{"compound": "rearranged form of amorphous InGaZnO4 with OH, then modified (OH replaced by Br: 1.7 per nm²)", "system": "recoil ejection of Br from the surface, kick along the outward normal to the Br atom, which has 1 Br-Ga bond to the surface and lies 0.85 Å below the highest atom, 1.16 nm² cell at 0 K, one trajectory after a recoil of 5.108 eV", "method": "r2SCAN molecular dynamics", "remark": "a learned potential made the glass", "rise of the Br (at 14.8 fs) [Å]": 0.51, "rise of the Br (at 31.3 fs) [Å]": 1.02, "rise of the Br (at 49.3 fs) [Å]": 1.50, "rise of the Br (at 71.8 fs) [Å]": 2.01, "rise of the Br (at 98.8 fs) [Å]": 2.51, "rise of the Br (at 131.8 fs) [Å]": 3.02}